Calculations on 1L-GeSe on a Co(10-10) electrode with r2SCAN+rVV10 with HSE06 band edges (remark: the sheet didn't stay whole; this method failed a lab check: a barrier's change between two contacts, against spectra) yield an E_c − E_F at the interface of 1.041 eV and an E_F − E_v at the interface of 0.83 eV.
Calculations on the orthorhombic Ni₂Ge(101)/trigonal Ge₂Sb₂Te₅(0001) contact with r2SCAN+rVV10 with HSE06 band edges (remark: this method failed a lab check: a barrier's change between two metals on one substrate) yield an E_c − E_F at the interface of 0.21 eV and an E_F − E_v at the interface of 0.12 eV.
With r2SCAN with HSE06 band edges, we obtain for Pt3Lu on amorphous ZrO2 (remark: a learned potential made the glass; doubtful) an E_F − E_v at the interface of 3.319 eV.
With HSE06, we obtain for I-42d ZnSiAs2(110) on I-42d CuInS2(110) (remark: not checked against measurements) a VBM of ZnSiAs₂ relative to CuInS₂ of 0.46 eV and a CBM of ZnSiAs₂ relative to CuInS₂ of 0.96 eV.
With HSE06, we obtain for a tetragonal MgGeAs₂(110)/tetragonal AgInS₂(110) heterostructure (remark: not checked against measurements) a VBM of MgGeAs₂ relative to AgInS₂ of 0.67 eV and a CBM of MgGeAs₂ relative to AgInS₂ of 0.74 eV.
With r2SCAN+rVV10, we obtain for Pm-3m ZrRu(111) on Pnma InSbS3(001) a minimum atom–atom distance between film and substrate of 2.31 Å and an interface dipole (ID) of -0.98 eV.
Calculations on TaN(10-11) [P-62m]/cubic HfMo₂(100) with r2SCAN+rVV10 yield a work of separation (WoS) of 4.22 J/m2, a minimum atom–atom distance between film and substrate of 2.03 Å and a contact potential across the interface of 0.38 eV.
With r2SCAN+rVV10, we obtain for tetragonal Cu₂CdSnS₄(103)/orthorhombic CdP₂(100) a work of separation (WoS) of 0.75 J/m2, a minimum atom–atom distance between film and substrate of 2.21 Å and an interface dipole (ID) of 0.53 eV.
With a dielectric-dependent hybrid with spin–orbit coupling, we obtain for the interface of LaAl₀.₅Lu₀.₅O₃ with AgNbO₃, (001) orientation, at the in-plane lattice constant of BaTiO₃ (remark: this method failed a lab check: barrier for electrons) a CBM of AgNbO₃ relative to LaAl₀.₅Lu₀.₅O₃ of -3.593 eV.
Calculations on the cubic Fe(110)/cubic La₂O₃(110) contact with r2SCAN+rVV10 with HSE06 band edges (remark: this method failed a lab check: a barrier's change between two metals on one substrate) yield an E_c − E_F at the interface of 1.22 eV and an E_F − E_v at the interface of 3.69 eV.
With r2SCAN+rVV10 with HSE06 band edges, we obtain for a tetragonal NdOCl(001)/tetragonal CaGeN₂(001) heterostructure (remark: 4f levels left out) a VBM of NdOCl relative to CaGeN₂ of -1.86 eV and a CBM of NdOCl relative to CaGeN₂ of 0.07 eV.
Calculations on the rhombohedral Sb(0001)/tetragonal BaAu₂O₄(110) contact with r2SCAN+rVV10 with HSE06 band edges (remark: this method failed a lab check: a barrier's change between two metals on one substrate) yield an E_c − E_F at the interface of 0.52 eV and an E_F − E_v at the interface of 2.48 eV.
Calculations on PtSi(001) contact to Si(001) with sulfur substituted for silicon at the interface (impurity sheet density 0.84×10¹⁴ cm⁻²) with r²SCAN (remark: another sort of site lies lower; an idealized interface; this method failed its lab check) yield an energy difference ΔE (Si site in the bulk-like region of PtSi minus main interfacial site) of 2.56 eV and an energy difference ΔE (Pt site in the bulk-like region of PtSi minus main interfacial site) of 2.47 eV.
With r²SCAN, we obtain for Pd5B2 on Si(111) an energy per unit interface area of -0.22 J/m2.
Calculations on I4mm BaSrTi2O6(100) [perovskite (110)] on Cmc21 Bi2SiO5(110) with r2SCAN+rVV10 with HSE06 band edges yield a VBM of BaSrTi₂O₆ relative to Bi₂SiO₅ of -0.62 eV.
With r2SCAN+rVV10, we obtain for cubic ScRh₃(110)/tetragonal InGaP₂(100) [zincblende (110)] (remark: this method failed a lab check: work of separation) a work of separation (WoS) of 3.72 J/m2.
Calculations on Y5Si3 on Si(111), with segregated P with r2SCAN with HSE06 band edges (remark: this method failed its lab check) yield an E_c − E_F at the interface of 0.33 eV and an E_F − E_v at the interface of 0.79 eV.
With r2SCAN+rVV10, we obtain for tetragonal CuMnAs(001)/tetragonal BaO₂(001) a minimum atom–atom distance between film and substrate of 2.02 Å and an interface dipole (ID) of -0.15 eV.
With r2SCAN+rVV10 with HSE06 band edges, we obtain for an orthorhombic BaPdS₂(110)/tetragonal HfO₂(101) heterostructure a VBM of BaPdS₂ relative to HfO₂ of 3.02 eV and a CBM of BaPdS₂ relative to HfO₂ of -2.08 eV.
Calculations on a Rh₂Si/ZnS(110) stack with r2SCAN with HSE06 band edges (remark: this method failed a lab check: a barrier's change between two contacts on one III–V crystal; this method failed a lab check: a barrier's change between two nitrides or other such compounds on Si or Ge) yield an E_c − E_F at the interface of 1.35 eV and an E_F − E_v at the interface of 2.00 eV.
With r2SCAN+rVV10 with HSE06 band edges, we obtain for Pnma GeS(100) on Ibam SiSe2(100) a VBM of GeS relative to SiSe₂ of 1.14 eV and a CBM of GeS relative to SiSe₂ of 0.17 eV.
With r2SCAN+rVV10, we obtain for tetragonal MoSi₂(001)/orthorhombic NbB(010) a work of separation (WoS) of 4.57 J/m2, a minimum atom–atom distance between film and substrate of 2.33 Å and a contact potential across the interface of 0.51 eV.
Calculations on a film of Pb₃Mo on a-Al₂O₃ with r2SCAN with HSE06 band edges (remark: a learned potential made the glass; doubtful) yield an E_F − E_v at the interface of 4.307 eV.
Calculations on a NbAu₂/c-BN(001) stack with r²SCAN yield an energy per unit interface area of 4.24 J/m2.